crystal  functional  remark  ΔE of reaction with adsorbates at infinite separation [eV]
the reaction CH2C(C)CH* → CH2C(C)C* + H* on Ru(10-15)  optB88-vdW//rev-vdW-DF2  not checked against measurements  -0.01